Calculated properties

Formula; Symmetry; Method; Density of states within about 0.2 eV of the Fermi energy [states/eV per atom]
trigonal TaSi3C2Ge2; P3m1; r2SCAN; 0.248